Crystal  Space group  System  Functional  Lowest optical phonon at the zone centre (negative if imaginary) [cm⁻¹]
tetragonal WO<sub>3</sub>  P4/nmm  (001) plane strained biaxially by -3%, remaining dimensions unchanged  PBE  -171.4